Computed values

formula & space group & functional & result \\
\hline
Cu2ZnPbTe4 & Aem2 & HSE06 & calculated band gap 0.00 eV \\
Pt$_4$Co$_3$Fe$_2$ & C2/m & SevenNet-0 (machine-learned potential) & volume 13.4 Å³/atom \\